Mg4TaNbN6 (space group C2) was studied in r2SCAN+D3(BJ)-ATM (remark: doubtful: the cell and its end members may not have kept one structure), where its energy of mixing from Mg2TaN3 and Mg2NbN3 in the C2/m structure equals 0.393 meV/atom.